Q: What does r2SCAN on HSE06 geometries give for an O-site vacancy next to a Nb dopant on a Zr site in monoclinic ZrO2 (P21/c) (charge -1, spin 1, on the O site with 4 Zr at a mean 2.21 Å, about C1 symmetry, nucleus: Zr with 6 O at 2.08 to 2.20 Å, 3.31 Å from the atom with the most spin) (remark: hardly checked against measurements for such a metal; the isotropic part lacks core polarization; in a test radical the isotropic part was over 25% off the all-electron value)?
A: The b(⁹¹Zr) (axial hf coupling, A∥ = a + 2b) is 1.57 MHz.